Relaxed structures from a DFT study of an adatom of O on free-standing monolayer WSe2 (2H) under 2% biaxial compression

They can include metastable forms and reference structures, such as a clean host or a free molecule. Learned potentials proposed many of the starting structures, and made any amorphous part.

A slab (OSe72W36, charge +1, net moment 1 μB), relaxed in HSE06:
109
Lattice="19.3288 0 0 -9.6644 16.7392 0 0 0 19" pbc="T T F"
Se 0.003 1.881 7.063
Se 3.224 1.863 7.087
Se 6.446 1.86 7.088
Se 9.661 1.861 7.088
Se 12.884 1.863 7.087
Se 16.104 1.88 7.063
Se -1.611 4.658 7.087
Se 1.615 4.656 7.086
Se 4.832 4.652 7.089
Se 8.054 4.652 7.089
Se 11.275 4.651 7.089
Se 14.492 4.656 7.086
Se -3.221 7.442 7.089
Se -0.001 7.443 7.089
Se 3.221 7.442 7.089
Se 6.444 7.438 7.088
Se 9.663 7.438 7.089
Se 12.887 7.442 7.089
Se -4.831 10.228 7.089
Se -1.611 10.232 7.09
Se 1.609 10.228 7.089
Se 4.828 10.223 7.086
Se 8.054 10.229 7.089
Se 11.279 10.223 7.086
Se -6.438 13.018 7.088
Se -3.218 13.018 7.088
Se -0.004 13.018 7.088
Se 3.217 13.018 7.088
Se 6.428 13.004 7.061
Se 9.678 13.004 7.062
Se -8.032 15.801 7.06
Se -4.827 15.809 7.086
Se -1.611 15.81 7.089
Se 1.605 15.809 7.086
Se 4.81 15.802 7.06
Se 8.054 15.811 7.111
W 0.055 0.028 8.748
W 16.052 0.027 8.748
W 8.053 13.892 8.748
W 6.443 0 8.775
W 9.664 0 8.775
W -1.611 2.789 8.765
W 1.604 2.792 8.768
W 4.835 2.79 8.773
W 8.053 2.794 8.776
W 11.272 2.79 8.774
W 14.504 2.793 8.768
W 0.004 5.581 8.774
W 3.222 5.584 8.775
W 6.442 5.579 8.776
W 9.665 5.579 8.776
W 12.885 5.584 8.776
W 16.103 5.581 8.774
W -4.83 8.37 8.777
W -1.611 8.373 8.777
W 1.609 8.369 8.777
W 4.834 8.368 8.776
W 8.053 8.37 8.774
W 11.274 8.367 8.776
W -6.443 11.158 8.774
W -3.223 11.159 8.777
W 0.002 11.159 8.777
W 3.221 11.158 8.773
W 6.434 11.162 8.769
W 9.673 11.163 8.769
W -4.826 13.95 8.773
W 1.605 13.949 8.773
W -1.611 13.952 8.776
W 4.84 13.952 8.763
W 11.268 13.952 8.763
W -6.444 16.736 8.768
W 3.222 16.736 8.768
Se 8.054 15.815 10.302
Se -0.002 1.862 10.459
Se 3.219 1.86 10.454
Se 6.444 1.86 10.462
Se 9.663 1.86 10.462
Se 12.888 1.86 10.454
Se 16.108 1.861 10.459
Se -1.611 4.648 10.455
Se 1.612 4.649 10.46
Se 4.831 4.649 10.462
Se 11.276 4.649 10.462
Se 14.495 4.649 10.46
Se 8.054 4.652 10.463
Se -3.22 7.439 10.463
Se -0.001 7.439 10.463
Se 3.222 7.442 10.463
Se 6.445 7.44 10.462
Se 9.662 7.44 10.463
Se 12.886 7.442 10.464
Se -4.834 10.23 10.463
Se -1.611 10.232 10.464
Se 1.612 10.23 10.463
Se 4.832 10.229 10.46
Se 8.054 10.234 10.453
Se 11.275 10.229 10.461
Se -6.447 13.023 10.453
Se -3.221 13.019 10.463
Se -0.001 13.02 10.463
Se 3.226 13.023 10.453
Se 6.442 13.018 10.459
Se 9.665 13.019 10.459
Se -8.05 15.807 10.46
Se -4.834 15.81 10.459
Se -1.611 15.811 10.463
Se 1.612 15.81 10.459
Se 4.829 15.807 10.46
O 8.055 15.824 11.94
